[PET-OMat-S (machine-learned potential)] Pd3PtNi6 in Pm, Pm order with 54% unlike pairs: volume = 12.8 Å3/atom
[GGA-PBEsol] FeMn2Ni in P2/m, no. 10, at the lattice parameters of FePd2Ni: average Fermi velocity = 1.773 10⁵ m/s, largest on-site spin moment = 2.944 μB
[SevenNet-0 (machine-learned potential)] SrCuAs in P4/nmm, no. 129: elastic stiffness constant C44 = 24.33 GPa, isotropic Poisson ratio (VRH) = 0.306, v_L (polycrystal) = 3.705 km s⁻¹, polycrystalline transverse sound velocity = 1.960 km s⁻¹, elastic Debye temperature θ_D = 232.2 K
[GGA-PBEsol] SmS2 in P21/c, no. 14: mass per unit volume = 5.861 g cm⁻³, mean nearest-neighbour distance = 2.559 angstrom, a-axis length = 7.997 angstrom, b lattice parameter = 3.923 angstrom, cell length c = 7.748 angstrom, β (conventional cell) = 90.16 ° [lab value: SmS2 (cubic): density = 5.66 g/cm³]